[rev-vdW-DF2//r2SCAN+rVV10] amorphous HfO2 with 6.7 OH per nm², reaction O-H* + Hf(NMe2)4 → O-Hf(NMe2)3* + HNMe2 (Hf(NMe2)4 = tetrakis(dimethylamido)hafnium) at a full inhibitor layer of 1,2,4-triazole (bound by triazole + OH* → C2H2N3* + H2O; 4.2 per nm²), less one molecule per cell,, 1.19 nm² cell (remark: not checked against measurements; one patch of a glass that a learned potential made; the top may be a constrained point on the way into the layer): transition-state energy (relative to the separated reactants) = -0.24 eV, activation barrier (from the adsorbed state) = 0.79 eV, shift of the transition-state energy by the inhibitor (inhibited less uninhibited surface, each at its best site) = 1.43 eV
[transition-state theory on optB88-vdW//r2SCAN+rVV10] clean TiN(100) surface, reaction [CH3O3S]* + Ru(tmm)(CO)3 → [CH3O3S]Ru(tmm)(CO)2* + CO (Ru(tmm)(CO)3 = tricarbonyl(trimethylenemethane)ruthenium) at a full inhibitor layer of methanesulfonic acid (bound by MeSO3H → CH3SO3* + ½ H2; 5.6 per nm²), less one molecule per cell,, lateral cell area 1.78 nm², under 10 Pa of gas (remark: not checked against measurements; its electronic state is in doubt; with estimated vibrations): Arrhenius activation energy of desorption of the gaseous product (250 °C) = 0.85 eV, log10 of the rate constant of desorption of the gaseous product in s⁻¹ (250 °C) = 7.6